1. ordered NpAs0.5P0.5 (P4/mmm): LDA+SOC (remark: doubtful: it includes the strain energy of another functional's geometry) energy of mixing from NpAs and NpP in the Pm-3m structure 18.01 meV/atom